We ran LDA on orthorhombic Ir1 Zn1 Zr1 in Cmcm and found that its enthalpy of formation is -0.61 eV atom⁻¹. When pyrite-type PtSb2 (100) in Pa-3 is calculated with r2SCAN+rVV10, the surface energy γ is 1.08 J/m2. We ran r2SCAN on tetragonal Al1 Pt5 Ti1 in P4/mmm and found that its cell volume per atom is 15.5 Å³/atom. We ran r2SCAN on a neutral Cu vacancy in Ag2CuTaTe4 in P-42m (Cu-rich) and found that its E_form is 0.98 eV. We ran r2SCAN on monoclinic Ag3 Ga1 K1 O12 Ta3 in P2_1/m and found that its enthalpy of formation is -2.07 eV atom⁻¹. We ran r2SCAN on triclinic Cr2 F8 Sn1 in P-1 and found that its bulk modulus B_0 is 24 GPa. When cubic Fe1 Ir1 Sc2 in Fm-3m is calculated with r2SCAN, the maximum local magnetic moment is 2.34 μ_B, the saturation magnetic polarisation J_s is 0.00 T, the absolute spin polarisation at the Fermi level is 0.00 % and the min(E_non-FM) − E_FM is -188.6 meV per magnetic atom. We ran r2SCAN+rVV10 on Li2Mg2Hg3Al2S9 in Cm and found that its density is 4.21 g/cm³, its E_compound − E_competing phases is 49 meV atom⁻¹ and its cohesive energy E_c is 3.52 eV atom⁻¹. We ran r2SCAN on monoclinic F7 Lu1 Sn1 in P2_1/c and found that its high-frequency dielectric constant ε_∞ (r2SCAN) is 2.23. When YRu2Si2 in I4/mmm is calculated with r2SCAN, the current spin polarization P (majority minus minority) is 0.00 %, the minimum plasma frequency over all directions is 4.24 eV, the highest Drude plasma frequency along any direction is 5.54 eV, the resistivity × mean free path (ρλ) is 13.4 10⁻¹⁶ Ω m², the resistivity × electron MFP, best axis is 9.9 10⁻¹⁶ Ω m² and the ρλ along the worst axis is 16.2 10⁻¹⁶ Ω m². We ran PBEsol on orthorhombic B4 Fe1 Re1 in Pmma and found that its maximum local magnetic moment is 0.38 μ_B, its saturation magnetic polarisation J_s is 0.00 T, its absolute spin polarisation at the Fermi level is 0.00 % and its min(E_non-FM) − E_FM is -7 meV per magnetic atom. We ran r2SCAN on the (31-3) surface of Al3BN4 in Cm and found that its surface energy γ is 1.86 J/m2. We ran HSE06 on Mg2Be2Te3Se in C2 and found that its calculated minimum vertical gap between the valence and conduction bands is 2.81 eV. When orthorhombic GdCrO3 is calculated with BEEF-vdW, the density is 7.40 g/cm³. When it is measured, the density is 7.662 g/cm³ (perovskite, from unit-cell volume). We ran r2SCAN on orthorhombic Ba1 Ga1 N3 Ta1 Th1 in Cmcm and found that its density is 8.85 g/cm³, its E_compound − E_competing phases is -23 meV atom⁻¹, its cohesive energy E_c is 6.12 eV atom⁻¹ and its total density of states (TDOS) at E_F is 0.23 per eV per atom. We ran r2SCAN+rVV10 on a neutral missing Ge atom in tetragonal Ag2 Ge1 Mg1 Se4 in P-42m (in the germanium-rich limit) and found that its E_form is 3.30 eV.